Computed values

- hexagonal strontium monoaluminate (space group P63, hexagonal), F dopant on an O site (site 2 of 4), substituted fraction x = 1/24: hybrid DFT (HSE06) (remark: doubtful) net spin magnetic moment per cell 0.250 μB, highest spin moment of any atom 0.006 μB
- calcia, Ge dopant on an O site, substituted fraction x = 1/27: mTASK net spin magnetic moment per cell 2 μB, highest spin moment of any atom 0.803 μB
- Al4NP3 (space group R3m, rhombohedral), Si dopant on a P site (site 3 of 3), substituted fraction x = 1/12: r²SCAN+rVV10 (remark: doubtful: the moment doesn't fit the electron count, so bands are partly filled on this k-mesh) net spin magnetic moment per cell 0.556 μB, highest spin moment of any atom 0.152 μB
- Ag2Al2S3Se (space group C2), Sb substituting for S (site 1 of 2), 1 in 12: DFT-LDA (remark: doubtful) net spin magnetic moment per cell 0.003 μB, highest spin moment of any atom 0.000 μB
- Na3InSb2 (space group P21/c, monoclinic), Ge dopant on a Sb site (site 3 of 4), substituted fraction x = 1/16: DFT (r2SCAN) (remark: doubtful) net spin magnetic moment per cell 0.333 μB, highest spin moment of any atom 0.091 μB
- Sr2TeBr2 (space group P-3m1, trigonal), Se dopant on a Br site, substituted fraction x = 1/12: r²SCAN+D3(BJ) net spin magnetic moment per cell 1 μB, highest spin moment of any atom 0.417 μB
- HgMnO3 (space group R-3, rhombohedral), neutral O monovacancy, 40-atom host supercell: r²SCAN+rVV10 net spin magnetic moment per cell 0.000 μB, highest spin moment of any atom 2.673 μB
- baddeleyite (zirconium oxide), Mg dopant on a Zr site, substituted fraction x = 1/8: r²SCAN-L net spin magnetic moment per cell 2 μB, highest spin moment of any atom 0.607 μB
- magnesium carbodiimide (space group P63/mmc, hexagonal), B dopant on a C site, 25% B substitution: DFT (PBEsol) (remark: doubtful) net spin magnetic moment per cell 0.302 μB, highest spin moment of any atom 0.084 μB
- CaMgS2O8 (space group P-3m1, trigonal), Au dopant on a Mg site, substituted fraction x = 1/6: HLE17 net spin magnetic moment per cell 1 μB, highest spin moment of any atom 0.491 μB
- Cr7Se8 (space group C2/m), S substituting for Se (site 1 of 3), 1 in 16: hybrid DFT (HSE06) net spin magnetic moment per cell 6.77 μB, highest spin moment of any atom 3.510 μB
- Ga4Al3N3P4 (space group Cm, monoclinic), neutral Al monovacancy (next to 1 N), 42-atom host supercell: DFT-LDA (remark: doubtful) net spin magnetic moment per cell 0.000 μB, highest spin moment of any atom 0.000 μB
- In3GaP3As (space group P3m1, trigonal), neutral As monovacancy, 32-atom host supercell: hybrid DFT (HSE06) (remark: doubtful) net spin magnetic moment per cell 0.500 μB, highest spin moment of any atom 0.064 μB
- Zn2Mo3O8 (space group P63mc, hexagonal), vanadium dopant on a Zn site (4-fold site), substituted fraction x = 1/4: DFT (r2SCAN) (remark: doubtful: a label or description may not fit the structure that was computed) net spin magnetic moment per cell 2.953 μB
- Ni2VPO7 (space group Cm, monoclinic), neutral O monovacancy (site 3 of 5), 33-atom host supercell: r²SCAN+rVV10 net spin magnetic moment per cell 12 μB, highest spin moment of any atom 1.690 μB
- KLuO2 (space group R-3m, rhombohedral), neutral Lu-on-K antisite defect, 28-atom host supercell: DFT (r2SCAN) net spin magnetic moment per cell 1.938 μB, highest spin moment of any atom 0.531 μB
- CuPN2 (space group I-42d, tetragonal), Pt dopant on a P site, 10% Pt substitution: DFT (r2SCAN) net spin magnetic moment per cell 1 μB, highest spin moment of any atom 0.177 μB
- BeY3CrS7 (space group P63, hexagonal), Sb dopant on a S site (site 2 of 3), substituted fraction x = 1/14: r²SCAN+rVV10 (remark: not the ground state) net spin magnetic moment per cell 5 μB, highest spin moment of any atom 2.916 μB
- VTaO4 (space group I41md, tetragonal), neutral Ta monovacancy, 36-atom host supercell: DFT (r2SCAN) net spin magnetic moment per cell 7 μB, highest spin moment of any atom 1.595 μB
- nickel difluoride (space group Cmmm, orthorhombic), Cu dopant on a Ni site, substituted fraction x = 1/8: DFT (r2SCAN) net spin magnetic moment per cell 1 μB, highest spin moment of any atom 1.740 μB
- Zr3GeO8 (space group I-42m, tetragonal), Mn dopant on a Ge site, substituted fraction x = 1/4: DFT (PBEsol) net spin magnetic moment per cell 3 μB, highest spin moment of any atom 2.381 μB
- rhombohedral UCaO4, neutral Ca monovacancy, 24-atom host supercell: PBEsol+SOC (remark: doubtful: the moment doesn't fit the electron count, so bands are partly filled on this k-mesh) net spin magnetic moment per cell 0.989 μB, highest spin moment of any atom 0.092 μB, largest single-atom μ_orb (magnitude) 0.026 μB
- CsRbY2Se4 (space group P-6m2, hexagonal), neutral Y monovacancy, 32-atom host supercell: DFT-LDA (remark: doubtful) net spin magnetic moment per cell 1.024 μB
- Sr3Ga3Ge2TaO14 (space group P321, trigonal), neutral Ge monovacancy, 46-atom host supercell: GAM net spin magnetic moment per cell 2 μB, highest spin moment of any atom 0.985 μB